First-principles data

| Compound | Space group | Method | Remark | Calculated bandgap [eV] |
|---|---|---|---|---|
| Dy2O2(CN2) | P-3m1 | DD-r2SCANH | 4f levels left out | 6.15 |
| TaO(AsO4) | No. 36 | hybrid DFT (HSE06) | - | 5.16 |
| In3AlAs4 | No. 215 | hybrid DFT (HSE06) | - | 1.03 |
| phosphorus trioxide | No. 4 | DD-RSH-CAM | - | 2.75 |
| Li6TeS2 | No. 151 | hybrid DFT (HSE06) | - | 3.46 |
| Ba2Ca3O(O2)4 | No. 5 | DFT (r2SCAN) | - | 3.92 |
| Zn2PtO4 | P2/c | hybrid DFT (HSE06) | - | 2.95 |
| LaThNiN | Cmcm | DFT-LDA | - | 0.00 |
| Fe2Au | No. 129 | DFT (r2SCAN) | - | 0.00 |
| BaSrCa5Bi2SiO6 | No. 63 | hybrid DFT (HSE06) | - | 1.58 |
| Pb2UO5 | No. 15 | HSE06+D3 | - | 3.11 |
| CaYCuHgO4 | P2/m | hybrid DFT (HSE06) | - | 2.92 |
| BaLa2Si28N40 | P1 | DFT (r2SCAN) | - | 2.75 |
| thorium nitride fluoride | No. 166 | r2SCAN+rVV10 | - | 2.06 |
| MgAl2Te4 | No. 186 | rev-vdW-DF2 | - | 0.61 |
| nickel iodate | No. 205 | r2SCAN+U | - | 3.70 |